Calculated properties

## La2Cu4InGa3 (space group P-4m2)
r2SCAN results
R(450 nm): 49 %
R(550 nm): 52 %
R(633 nm): 56 %
R(650 nm): 57 %

## AgNb(PO4)2 (space group C2/m, no. 12)
r2SCAN results
average Bader charge of Ag: 0.74 e
average Bader charge of Nb: 3.02 e
average Bader charge of P: 3.90 e
average Bader charge of O: -1.44 e

## Ni6Rh2Pt (space group C2/m, no. 12)
r2SCAN results
resistivity–mean free path product along the worst axis: 8.36 ×10⁻¹⁶ Ω m²
spin polarization P of the electric current: 26 %

## Ba2Ag2HfSe5 (space group C2/m, no. 12)
r²SCAN+rVV10 results
shear modulus G: 25.3 GPa
Young's modulus of elasticity: 66.2 GPa
Poisson ratio (ν): 0.31
calculated density: 6.71 g/cm3
bulk modulus B: 56.8 GPa
universal anisotropy index A^U: 1.2

## U2N2Po (space group I4/mmm)
r2SCAN results
net spin moment: 0.80 Bohr magnetons per atom

## Ca2CuAu3Al4 (space group P-4m2, no. 115)
r2SCAN results
interband ε2 at 3 eV: 5.9
interband ε2 at 5 eV: 6.0

## Na3Sc2AlSe6 (space group C2/m)
r2SCAN results
minimum aluminum–selenium bond distance d_min: 2.60 angstrom
minimum scandium–selenium bond distance d_min: 2.72 angstrom
minimum sodium–selenium bond distance d_min: 2.95 angstrom

## Cs2TlPaS4 (space group P2/m)
r²SCAN+rVV10 results
bulk-to-shear modulus ratio: 1.86
speed of longitudinal sound waves: 3.27 km/s
vt: 1.83 km/s
mean sound speed: 2.04 km/s
Debye temperature (ΘD): 191 K
minimum phonon thermal conductivity: 0.38 W/(m K)

## BaSrMnTe3 (space group Pnma, no. 62)
HSE06 results
theoretical minimum vertical gap between the valence and conduction bands: 2.08 eV
theoretical Eg^SOC: 1.98 eV

## CsLiRuF6 (space group P312, no. 149)
r2SCAN results
opposite-spin valence band edge below the VBM: 0.76 eV
opposite-spin CBM relative to the overall CBM: 1.77 eV

## Sr2AgGa4Al3 (space group P-4m2, no. 115)
r2SCAN results
unscreened plasma frequency: 4.54 eV
r.m.s. Fermi speed: 7.18 ×10⁵ m/s
resistivity–mean free path product (ρλ): 18.4 ×10⁻¹⁶ Ω m²
minimum plasma frequency: 3.31 eV
maximum Drude plasma frequency: 5.04 eV
electrical resistivity times electron mean free path (ρ·λ) for transport along the best axis: 15.5 ×10⁻¹⁶ Ω m²

## Cm2GeCl2 (space group P-3m1, no. 164)
r²SCAN+rVV10 shifted to the HSE06 gap results
long-wavelength refractive index: 3.53
high-frequency dielectric constant: 12.4
n at 589 nm: 2.63
birefringence in the long-wavelength limit: 1.109
birefringence value (Δn) at λ = 589 nm: 1.505
lowest photon energy with direct absorption coefficient α_dir ≥ 1 μm⁻¹: 0.75 eV

## CaMnF5 (space group C2/c, no. 15)
r²SCAN+U results
Vzz(Ca): 1.08 ×10²¹ V/m²
Ca quadrupolar asymmetry parameter ηQ: 0.88
Ca quadrupolar coupling constant CQ (absolute value): 1.07 MHz
highest NQR transition frequency for Ca: 0.209 MHz
Vzz(Mn): -6.86 ×10²¹ V/m²
Mn quadrupolar asymmetry parameter ηQ: 0.72

## Mg2NiIrAs2 (space group Ibam, no. 72)
r2SCAN results
enthalpy of formation: -0.45 eV/atom

## FeCuZn (space group Pbcm, no. 57)
r2SCAN results
average Bader charge of Fe: 0.06 e
average Bader charge of Cu: -0.13 e
average Bader charge of Zn: 0.06 e

## Ag3NpSe4 (space group C2/m)
r2SCAN results
total DOS at the Fermi energy calculated with SOC: 0.34 per eV per atom

## Pd3PtSe4 (space group P42/m)
r2SCAN results
minimum platinum–selenium bond distance d_min: 2.43 angstrom
minimum palladium–selenium bond distance d_min: 2.47 angstrom

## NaSn3P3 (space group Pmc2_1, no. 26), 119Sn Mössbauer effect
r²SCAN+rVV10 results
site-averaged isomer shift δIS (CaSnO3 or SnO2 reference): 2.12 mm/s

## Tl2MoI4Cl2 (space group P-1, no. 2)
r²SCAN+U+rVV10 results
splitting between the top valence band and the next same-spin band: 0.00 eV

## C18H16N2O2 (space group Pnc2, no. 30)
r²SCAN+rVV10 results
average Bader charge of C: 0.22 e
average Bader charge of H: 0.06 e
average Bader charge of O: -1.22 e
average Bader charge of N: -1.20 e

## C2H6N4O (space group P21/c)
r²SCAN+rVV10 results
energy above the ground-state hull: 65 meV per atom
cohesive energy per atom: 4.34 eV/atom
calculated density: 1.51 g/cm3

## NdZnSbO (space group P4/nmm, no. 129)
r2SCAN results
remark: 4f levels left out
first-order pressure coefficient of the electronic gap: 0.2 meV/GPa
theoretical dE_g/d ln V: -0.01 eV
theoretical aV (lowest direct gap): 0.09 eV
bulk modulus B: 67.9 GPa

## Sr3Pd4In4 (space group I-43m)
r2SCAN results
ε′(633 nm): -5.0
imaginary permittivity ε″ at 633 nm: 6.8

## ThTa4O12 (space group I4/mmm)
r2SCAN results
in-plane (ab) electron effective mass: 0.48 m0
electron effective mass me* along the c direction: 0.63 m0